Simulation summary

We ran r2SCAN+rVV10 on fluorinated anatase TiO2(101), with 5.2 terminal F and 5.2 bridging F per nm², after adsorbing 3.4 HF per nm² (1.16 nm² surface cell) (remark: a rebuilt layer, which a real surface needn't reach; from a provisional projection) and found that its average F–Ti ICOHP of added F bonded to 1 Ti is -5.86 eV and its average F–Ti ICOBI of added F atoms coordinated to 1 Ti is 0.87.